DFT results

Within DFT-PBEsol, Ga2NiRuCa in I-4m2, #119 (remark: without LO-TO splitting) is found to have a highest-frequency Γ mode without LO–TO splitting of 291 1/cm. Within DFT-PBEsol, Ga2PBi in I-42d, #122 is found to have a formation energy per atom of -0.13 eV per atom. Mg4SnTe5 in Immm was studied in PET-OMAD-S (machine-learned potential), where its lowest zone-center optical phonon frequency (negative if imaginary) equals 48.83 1/cm. Within DFT-PBEsol, Al8P5Sb3 in Pm (+0.75% biaxial strain in the (010) plane) is found to have a lowest zone-center optical phonon frequency (negative if imaginary) of 35.77 1/cm. Within r2SCAN+rVV10, ScSb3Se3Te3 in Pm, #6 is found to have a volume of 29.5 Å3/atom. Zn2CuLi in Immm, #71 was studied in DFT-HSE06, where its mean density of states in a window of roughly ±0.4 eV centred on E_F equals 0.230 states/eV per atom, its polycrystalline shear modulus in the Voigt-Reuss-Hill approximation equals 42.17 GPa, its Young's modulus (Voigt–Reuss–Hill average) equals 106.1 GPa, its largest normal-mode wavenumber at the simulation cell's Brillouin-zone center equals 404.6 1/cm, its VRH Poisson's ratio equals 0.259 and its v_L (polycrystal) equals 4.548 km/s. Sc2PO in R-3m was studied in SCAN, where its calculated E_gap equals 0.00 eV. SnTl2ZnP4 in I-42m, #121 was studied in r2SCAN+rVV10 (remark: doubtful: the gap is so narrow that the bands may be inverted), where its direction-averaged hole mass m_h (harmonic mean) equals 0.047 mₑ. Within DFT-HSE06, CoPS in Pmn21, #31 (+1% [100] uniaxial strain) is found to have a volume of 13.4 Å3/atom. Ag2CaS4 in I41/a, #88 was studied in DFT-r2SCAN, where its volume equals 21.3 Å3/atom. Within SOGGA, BaRaSe2 in R-3m, #166 is found to have a formation energy per atom of -1.94 eV per atom. ordered MgBr0.25Cl0.25I1.5 in Cm, #8 was studied in PET-OMAD-S+D3(BJ) (machine-learned potential), where its bulk modulus K equals 23 GPa.